Calculated properties

When H interstitial in amorphous Ga-Zn-O (Ga:Zn = 2:1) (q = -1, hydroxyl site: O coordinated by Ga (1.86 Å), Ga (2.00 Å), next O 2.19 Å away from H) is calculated with r²SCAN (remark: a learned potential made the glass; this method's wavenumbers just missed their lab check), the harmonic O-H stretch wavenumber is 3516 cm-1, the O-H bond length is 0.979 Å and the Bader charge of H is 0.63 e.